DFT results

At the PBE+D3(BJ) level, GeSi3O8 [C2/m] shows a directionally averaged hole effective mass (harmonic mean) of 1.265 mₑ. In the lab, AgZn (Pm-3m) shows a = 3.162 Å (CsCl type (B2)). At the DFT-PBEsol level, β′-AgZn shows a density of 9.473 g/cm³, an average nearest-neighbor distance of 2.702 angstrom, a cell length a of 3.120 angstrom and a mean distance between the zinc site and the 8 closest atoms of 2.702 angstrom. At the DFT-PBE level, L21 SnCuNi2 shows a DOS(EF) of 0.566 states/eV per atom and an avg. Fermi velocity vF of 6.077 10⁵ m/s. At the PW91+U level, TiSiO4 [Cmmm] shows an electron band mass of 0.89 mₑ.